* bare Ir(111) slab, N atom (in C8H20N2Si; bonded to H, C and Si, and to Ir of the surface) of reacted SiH2(NHtBu)2 (split into C8H20N2Si (on Ir) and 2 × H (on Ir)), adsorbed at a surface density of 0.63 × 10¹⁴ per cm²: r2SCAN+rVV10 (remark: other products may be lower) d_N-H 1.02 angstrom, d_N-C 1.51 angstrom, d_N-Si 1.82 angstrom, r(N_ads–Ir_surf) 2.22 angstrom, height z (z = 0 at the top heavy atom of the adsorbate-free surface) 2.3 angstrom
* α-cristobalite SiO₂(101) with 4.9 Q³ silanols/nm², N atom (in H3N2Ni; bonded to H, N and Ni; accepting an H bond from O) of the adsorbed product of the step O-Ni(acac)* + N2H4 → O-Ni(NHNH2)* + Hacac (earlier: Ni(acac)2 binds at O-H and loses acac as Hacac), adsorbed at a surface density of 0.61 × 10¹⁴ per cm²: r2SCAN+rVV10 (remark: the product may have lower forms) d_N-H 1.02 angstrom, bond length d(N-N) 1.41 angstrom, d_N-Ni 1.81 angstrom, H-to-acceptor distance in the hydrogen bond received from oxygen 1.68 angstrom, height z (z = 0 at the top heavy atom of the adsorbate-free surface) 1.8 angstrom
* amorphous Al₂O₃ surface with OH at an areal density of 7.2 nm⁻², N atom (in C16H41N4Ta; bonded to H, 2 C and Ta; donating an H bond to O) of reacted Ta(NtBu)(NEt2)3 (turned into C16H41N4Ta (with H2 from the slab, on O)), adsorbed at a surface density of 0.45 × 10¹⁴ per cm²: r2SCAN+rVV10 (remark: one small patch, and a learned potential made the glass; the surface is metastable, as it has a lower form; other products may be lower) d_N-H 1.06 angstrom, d_N-C 1.49 angstrom, d_N-Ta 2.26 angstrom, H···O hydrogen-bond length (as donor) 1.62 angstrom, height z (z = 0 at the top heavy atom of the adsorbate-free surface) 1.3 angstrom
* rutile SnO₂(110) hydroxylated to 4.7 terminal OH and 4.7 bridging OH per nm², N atom (in H3N2; bonded to H and N, and to Sn of the surface; accepting 2 H bonds from O) of the adsorbed product of the step OH* + N2H4 → NHNH2* + H2O, adsorbed at a surface density of 0.78 × 10¹⁴ per cm²: r2SCAN+rVV10 (remark: the product may have lower forms) d_N-H 1.02 angstrom, bond length d(N-N) 1.45 angstrom, r(N_ads–Sn_surf) 2.11 angstrom, closest H···acceptor contact distance in hydrogen bonds received from O–H groups 2.07 angstrom, height z (z = 0 at the top heavy atom of the adsorbate-free surface) 0.2 angstrom
* β-Si3N4(0001) with 6.0 NH2 and 6.0 NH per nm², surface N atom (bonded to H and Si, and to Si of the adsorbate; donating an H bond to N; level with the adsorbate-free surface's top heavy atom) beside the adsorbed product of the step N-Si(SiCl3)Cl2* + N2H4 → N-Si(SiCl3)Cl(NHNH2)* + HCl (earlier: Si2Cl6 binds at N-H and loses Cl as HCl; SiCl3 = trichlorosilyl), coverage 0.67 per nm²: r2SCAN+rVV10 (remark: the product may have lower forms) d_N-H 1.03 angstrom, d_N-Si 1.74 angstrom, length of the N-Si bond to the adsorbed species 1.67 angstrom, H···N hydrogen-bond length (as donor) 1.88 angstrom
* hydroxylated monoclinic ZrO2(-111), with 4.5 bridging OH per nm², N atom (in C16H41HfN4; bonded to H, 2 C and Hf; donating an H bond to O) of reacted Hf(NEt2)4 (turned into C16H41HfN4 (with H from the slab, on O)), coverage 0.56 per nm²: r2SCAN+rVV10 (remark: other products may be lower) d_N-H 1.04 angstrom, shortest N–C bond length 1.48 angstrom, maximum N–C bond length 1.49 angstrom, d_N-Hf 2.40 angstrom, H···O hydrogen-bond length (as donor) 1.79 angstrom, height z (z = 0 at the top heavy atom of the adsorbate-free surface) 2.2 angstrom
* fluorinated m-HfO₂(1̄11) at a coverage of 18.3 F atoms nm⁻², N atom (bonded to H, N and C) of intact adsorbed benzotriazole, adsorbed at a surface density of 0.76 × 10¹⁴ per cm²: r2SCAN+rVV10 (remark: the surface is metastable, as it has a lower form; a bond of the surface opens) d_N-H 1.01 angstrom, bond length d(N-N) 1.32 angstrom, d_N-C 1.36 angstrom, height z (z = 0 at the top heavy atom of the adsorbate-free surface) 0.9 angstrom